Simulation summary

compound & symmetry & theory & remark & computed energy band gap [eV] \\
\hline
BaMnMoO6 & P312 & HSE06 & - & 3.40 \\
Nd3TaO7 & Cmcm & HSE06 & 4f levels left out & 4.97 \\
BaSr3Ag & Pm-3m & r2SCAN & - & 0.00 \\
SrO2 & C2/c & HSE06 & - & 5.18 \\
TiTaCrIr & F-43m & HSE06 & - & 0.00 \\
C17H15ClO & P-1 & HSE06 & - & 2.87 \\
Na2CuHgCl6 & P1 & HSE06 & - & 2.71 \\
TaNi2S3 & P21/m & HSE06 & - & 0.00 \\